Simulation summary

compound; symmetry; case; method; average electron effective mass [mₑ]
beta-TaNO; P21/c; at 15 GPa; r2SCAN meta-GGA; 0.76